- GaPd2Sr2 in #71, (100) surface plane, 8.6 Å thin film: GGA-PBEsol workfunction 2.83 eV
- TiZr2N in #71, (100) surface plane, 8.2 Å thin film: r²SCAN workfunction 2.80 eV
- Al3CuRu2, slab model of the (010) surface, film thickness ~12 Å, {110}-oriented with respect to the parent cubic axes, Co in place of the outermost Ru: HISS (remark: doubtful) workfunction 4.76 eV
- Ni3Te2Se4 in C2/m, (110) surface, 7.2 Å film: LDA workfunction 5.28 eV
- Ga4IrCa in #51, (001) surface plane, 6.9 Å thin film: HSE workfunction 3.45 eV
- NbW2Mo2S10, neutral S vacancy (next to 2 Mo and 1 Nb) in a sheet, 30-atom cell: GGA-PBEsol workfunction 5.66 eV
- Ti3Sn in I4/mmm, (100) surface, 8.0 Å film: r²SCAN workfunction 4.09 eV
- Ti6RuFe, (100) film, about 11 Å thick ({110} on the underlying tetragonal axes): GGA-PBEsol workfunction 4.22 eV
- Pd2LaGeSb in #129, (110) surface plane, 4.5 Å thin film: mBEEF workfunction 4.33 eV
- ZrAu2Ga in Fm-3m, (110) surface, 9.3 Å film: GGA-PBEsol workfunction 4.71 eV
- Ru2NbTi in #123, (110) surface plane, 8.6 Å thin film: GGA-PBEsol workfunction 4.54 eV
- Al2ZnBa in #166, (11-20) surface plane, 6.5 Å thin film: HSE workfunction 3.14 eV